[PBEsol ΔSCF on r2SCAN+rVV10 geometries] chlorinated α-Al2O3(0001), with 5.1 terminal Cl and 5.1 bridging OH per nm², surface O atom (bonded to 3 Al; 2.8 Å below the surface's top heavy atom; one of 14 alike) (remark: its lab check passed, but had no case like this): core-level O 1s binding energy (from the vacuum level, calibrated to one measured line) = 537.70 eV, core-level O 1s binding-energy shift (relative to the substrate's own line) = -0.34 eV